1. BaCrF6 [Fm-3m]: DFT-r2SCAN formation energy per atom -3.3 eV atom⁻¹
2. CuIrTi<sub>6</sub> [Pm-3, #200]: DFT-r2SCAN formation energy per atom -0.3 eV atom⁻¹
3. MnCdSe<sub>2</sub> [Cm, #8]: MACE-MPA-0+D3(BJ) (machine-learned potential) formation energy per atom -0.5 eV atom⁻¹
4. K2CAs2 [C2/m]: MACE-MPA-0 (machine-learned potential) formation energy per atom 0.0 eV atom⁻¹
5. Ag2Li2TiS4 [Aem2]: DFT (LDA) (remark: doubtful: it includes the strain energy of another functional's geometry) formation energy per atom -1.0 eV atom⁻¹
6. W<sub>4</sub>VS<sub>6</sub>Se<sub>4</sub> [P3m1, #156]: DFT (LDA) (remark: doubtful: it includes the strain energy of another functional's geometry) formation energy per atom -0.6 eV atom⁻¹
7. Al<sub>3</sub>Ag<sub>3</sub>Zr<sub>2</sub>Sc [Amm2, #38]: DFT-PBEsol formation energy per atom -0.3 eV atom⁻¹
8. ordered Cs<sub>1.5</sub>Na<sub>0.5</sub>AuSb [Pm, #6]: PBEsol+D3 (remark: doubtful: it includes the strain energy of another functional's geometry) formation energy per atom -0.4 eV atom⁻¹
9. HgSr<sub>2</sub>Ge [P4/mmm, #123], P4/mmm-ordered, unlike-pair fraction 67%: PBEsol+D3 (remark: doubtful: it includes the strain energy of another functional's geometry) formation energy per atom -0.6 eV atom⁻¹
10. Zr3Ni4Ge4 [Immm]: DFT-PBEsol formation energy per atom -0.8 eV atom⁻¹
11. In<sub>3</sub>Cu<sub>2</sub>Ni<sub>6</sub>Pd [P3m1, #156]: DFT-PBEsol formation energy per atom 0.0 eV atom⁻¹
12. CdGeP2 [Amm2]: PET-OMAD-S (machine-learned potential) formation energy per atom 0.0 eV atom⁻¹; vs experiment: CdGeP2 (I-42d): formation enthalpy -97.2 kJ/mol, or -0.252 eV/atom
13. Ga5As2Bi3 [I-4m2]: DFT (LDA) (remark: doubtful: it includes the strain energy of another functional's geometry) formation energy per atom 0.0 eV atom⁻¹
14. Hg3STe2 [C2], C2 order with 48% unlike pairs: DFT-HSE06 formation energy per atom -0.2 eV atom⁻¹
15. In4Al3Sb7 [R3m], R3m order with 29% unlike pairs: DFT (LDA) (remark: doubtful: it includes the strain energy of another functional's geometry) formation energy per atom -0.1 eV atom⁻¹
16. TaV<sub>4</sub>C<sub>5</sub> [I4/m, #87]: DFT-PBEsol formation energy per atom -0.5 eV atom⁻¹
17. Sn<sub>2</sub>InZn<sub>2</sub> [I4/mmm, #139]: DFT-r2SCAN formation energy per atom 0.2 eV atom⁻¹
18. ordered Mg<sub>0.125</sub>Cd<sub>0.5</sub>Zn<sub>0.375</sub>S [P3m1, #156]: DFT-r2SCAN formation energy per atom -0.9 eV atom⁻¹
19. TaZn [P4/nmm]: DFT-HSE06 (remark: doubtful: it includes the strain energy of another functional's geometry) formation energy per atom 0.2 eV atom⁻¹
20. CoIrMo<sub>4</sub>Si<sub>2</sub> [P-4m2, #115]: DFT-r2SCAN formation energy per atom -0.1 eV atom⁻¹
21. rock-salt ZrS [Fm-3m]: DFT-HSE06 formation energy per atom -1.5 eV atom⁻¹
22. SnMnCl<sub>6</sub> [P312, #149]: DFT-r2SCAN (remark: not the ground state) formation energy per atom -1.3 eV atom⁻¹
23. Mo<sub>4</sub>W<sub>2</sub>Nb [I4mm, #107]: PET-OMat-S (machine-learned potential) formation energy per atom 0.0 eV atom⁻¹
24. CoPtFeMn [Imm2, #44]: MACE-MPA-0 (machine-learned potential) formation energy per atom -0.1 eV atom⁻¹